Calculations on Mn on Ge's site in diamond-cubic Ge (space group Fd-3m) (at the measured lattice, charge -1, spin 2, about Cs symmetry, nucleus: Mn with 4 Ge at 2.46 to 2.50 Å, part of the defect and with the most spin) with r²SCAN on HSE06 geometries (remark: transition-metal guests' couplings missed their lab check; the orbital term is left out, and may be large) yield an isotropic ⁵⁵Mn HFC a_iso of 10.3 MHz and an axial hyperfine constant b(⁵⁵Mn) (A∥ = A_iso + 2b) of -8.46 MHz.

With PBEsol on HSE06 geometries, we obtain for Mn on Zr's site in monoclinic ZrO2 (space group P21/c) (charge +2, spin 1/2, about C1 symmetry, nucleus: Mn with 6 O at 1.84 to 2.00 Å, part of the defect and with the most spin) (remark: transition-metal guests' couplings missed their lab check; the ground state is unsure; may be spin-contaminated; the orbital term is left out, and may be large) an isotropic ⁵⁵Mn HFC a_iso of -300 MHz and an axial hyperfine constant b(⁵⁵Mn) (A∥ = A_iso + 2b) of 32.7 MHz.

Calculations on Mn on Ga's site next to P on N's site in wurtzite GaN (space group P63mc) (charge +2, spin 1, about C3v symmetry, nucleus: Mn with 3 N at 1.80 Å and 1 P at 2.16 Å, part of the defect and with the most spin) with r²SCAN on HSE06 geometries (remark: transition-metal guests' couplings missed their lab check; the orbital term is left out, and may be large) yield an isotropic ⁵⁵Mn HFC a_iso of -34.5 MHz and an axial hyperfine constant b(⁵⁵Mn) (A∥ = A_iso + 2b) of 36.7 MHz.

Calculations on a Mn dopant on a B site in zinc-blende boron nitride (charge -1, spin 5/2, about Td symmetry, nucleus: Mn with 4 N at 1.86 Å, part of the defect and with the most spin) with HSE06 (remark: transition-metal guests' couplings missed their lab check; the orbital term is left out, and may be large) yield an isotropic ⁵⁵Mn HFC a_iso of -81.9 MHz and an axial hyperfine constant b(⁵⁵Mn) (A∥ = A_iso + 2b) of 0.00 MHz.

Calculations on a Mn dopant on a Sn site in rutile tin(IV) oxide (charge +1, spin 2, about C2v symmetry, nucleus: Mn with 6 O at 1.85 to 2.05 Å, part of the defect and with the most spin) with HSE06 (remark: transition-metal guests' couplings missed their lab check; the orbital term is left out, and may be large) yield an isotropic ⁵⁵Mn HFC a_iso of -100 MHz and an axial hyperfine constant b(⁵⁵Mn) (A∥ = A_iso + 2b) of 4.16 MHz.

With PBEsol on HSE06 geometries, we obtain for Mn on Ti's site in anatase TiO2 (space group I41/amd) (charge 0, spin 3/2, about D2d symmetry, nucleus: Mn with 6 O at 1.89 to 1.90 Å, part of the defect and with the most spin) (remark: transition-metal guests' couplings missed their lab check; the orbital term is left out, and may be large) an isotropic ⁵⁵Mn HFC a_iso of -119 MHz and an axial hyperfine constant b(⁵⁵Mn) (A∥ = A_iso + 2b) of 0.90 MHz.